First-principles data

| crystal | symmetry | system | method | remark | result |
|---|---|---|---|---|---|
| Cu3Al | Pmmn | free-standing 1.47 nm thick (100) film, with a the shorter of a and b, 7 atomic layers, 300 K, current flowing along [001] | RPBE on rescaled r2SCAN geometries | not checked against measurements | ballistic conductance per width (Fermi level shifted by -0.2 eV) 15.4 G₀/nm; ballistic conductance per width (Fermi level shifted by -0.1 eV) 15.2 G₀/nm; ballistic conductance per width (Fermi level shifted by +0.1 eV) 16.5 G₀/nm; ballistic conductance per width (Fermi level shifted by +0.2 eV) 16.3 G₀/nm |
| Ag | Fm-3m | free-standing 1.19 nm thick (111) film, 5-atomic-layer slab, ordered O adsorption on the top side at a coverage of 6.9 × 10¹⁴ atoms/cm², conduction along [1-21] at 300 K | RPBE on rescaled r2SCAN geometries | not checked against measurements | ballistic conductance per width 9.97 G₀/nm; ballistic conductance per cross-sectional area 0.636 ×10¹⁵ S/m²; ratio to the bulk's ballistic conductance per area 0.766; ratio to the bulk's conductivity (at the same constant relaxation time) 0.547; share of the ballistic conductance in the majority spin channel 54 %; ratio to the clean film's ballistic conductance (along the same crystal direction) 0.761 |